Computed values

PBEsol run on (100) Ti2VO6 surface (space group Pnnm, No. 58), slab thickness = 7.0 Å finished: near-Fermi-level density of states (DOS, window half-width ≈ 0.2 eV) = 0.432 states/eV per atom, electron spin polarization in an energy window around E_F = 73.70 %, largest on-site spin moment = 0.997 μ_B
HSE06 run on (110) Ru2AuAl3 surface (space group P4/mmm, No. 123), slab thickness = 10.9 Å finished: near-Fermi-level density of states (DOS, window half-width ≈ 0.2 eV) = 0.198 states/eV per atom
PBEsol run on FeGa2Al6 (space group P-62m), (10-10) surface, 18.2 Å film finished: near-Fermi-level density of states (DOS, window half-width ≈ 0.2 eV) = 0.340 states/eV per atom, electron spin polarization in an energy window around E_F = 4.89 %, largest on-site spin moment = 0.599 μ_B
r2SCAN+D3(BJ)-ATM run on (10-10) MgY4Zn2Al surface (space group R-3m, No. 166), slab thickness = 7.3 Å finished: near-Fermi-level density of states (DOS, window half-width ≈ 0.2 eV) = 0.991 states/eV per atom